Crystal; Space group; Method; Remark; ΔH_mix relative to MgCd3SeTe3 (Cm) and MgHg3SeTe3 (Cm) [meV/atom]
MgCd2HgSeTe3; No. 8; WC; doubtful: it includes the strain energy of another functional's geometry; -0.445
MgCdHg2SeTe3; No. 8; HSE06; doubtful: it includes the strain energy of another functional's geometry; -4.231